First-principles data

compound	space group	case	theory	remark	hole mass (harmonic mean over directions) [m_e]
Li4AgF5	C2/m	-0.75% biaxial strain in the (001) plane	PBE	doubtful	8.359
Ga5AlAs6	Pm	-	PBEsol	-	0.092